oxygen interstitial (O_i) in a-InGaZnO4 quenched at a rate of 270 K/ps, charge -2, as an oxide ion, with O bonded to Ga at 1.89 Å, Ga at 1.91 Å, Zn at 1.94 Å; r²SCAN (remark: a learned potential made the glass); highest harmonic vibrational frequency of the defect atoms (host fixed): 615 cm⁻¹; net atomic charge of that O from Bader analysis: -1.32 e